Ti3IrRhIn3 [No. 174] by PBEsol -> bulk modulus B0 145 GPa
CaZnIn [C2/m] by PET-MAD-S 1.6 (machine-learned potential) -> volume per atom 23.7 Å³/atom
BaIrSnO6 [No. 149] by r2SCAN (remark: not the ground state) -> volume per atom 15.8 Å³/atom
MnIr3Al2 [No. 164] by PBEsol -> N(E) within ~0.4 eV of EF 0.350 states/eV per atom, spin polarization near EF 74.82 %, max. atomic spin moment ms 3.409 μB
ZnAl2SiN4 [No. 121], lattice fixed to that of ZnAl2GeN4 by r2SCAN -> average nearest-neighbor distance 1.849 angstrom, average nearest-neighbor distance at the 4-coordinate Si site 1.775 angstrom
NaAlSe2 [P-3m1] by LDA (VWN) -> effective mass of electrons 0.39 m₀
Hg4Se3Te [No. 160] by HSE06 -> theoretical band gap 0.00 eV
Zn4GaGe [No. 47] by LDA -> N(E) within ~0.2 eV of EF 0.307 states/eV per atom